DFT results

MgCo4Zn [#216] / r²SCAN / magnetization M 1.11 μB/atom
Ti3W2O12 [#60] / HSE / computed smallest direct band-gap energy Eg,dir 3.85 eV
Pd2Te [#62] / r²SCAN / E_form -0.31 eV atom⁻¹
Mn6CoRu [Cmmm] / r²SCAN / mass per unit volume 7.55 g/cm^3 / energy above the lowest-energy combination of other phases 23 meV/atom / cohesive energy of the solid 3.94 eV atom⁻¹ / DOS at EF 0.35 per eV per atom
KBrO4 [#88], (1 0 1)-oriented surface / r²SCAN / surface formation energy 0.41 J/m2
Li4ZrO4 [#63] / r²SCAN, at 300 K with vibrations / V(300 K) from r2SCAN with phonon contributions 10.84 Å3/atom
SnGeO4 [Cmmm] / derived from AMSET without the carriers' screening of phonons (r²SCAN's bands fitted to HSE06's, with spin-orbit coupling), and from the phonons' Boltzmann equation (r²SCAN) / figure of merit zT at 600 K and optimal electron doping, with κl scaled from its 300 K value 0.0076
V3Mo5 [#123] / phonons alone in r²SCAN, at 300 K / conduction-electron mean free path at room temperature calculated with r2SCAN plus any correction for spin-orbit interaction 14.2 nm / resistivity due to phonon scattering at room temperature, calculated with the r2SCAN functional and any correction for spin-orbit interaction 5.78 uOhm cm
Fe8Co2Ge [#12] / r²SCAN / mean atomic volume 11.6 Å3/atom
Sr3Ga2O6 [I4/mmm], gap: HSE06, wavelength: 589, thickness: 500 / an independent-particle absorption spectrum with spin-orbit coupling (r²SCAN, with HSE06's shift) / computed optical absorption edge minus bandgap (with SOC) 0.69 eV / refractive index n at 589 nm (with SOC) 1.93 / birefringence Δn at 589 nm including spin-orbit coupling 0.052
Ca4Cd3Pb [#139], (1 0 1)-oriented surface / r²SCAN / E_vac − EF 3.01 eV
Ba2MnO3 [C2/c] / HSE / computed smallest direct band-gap energy Eg,dir 3.28 eV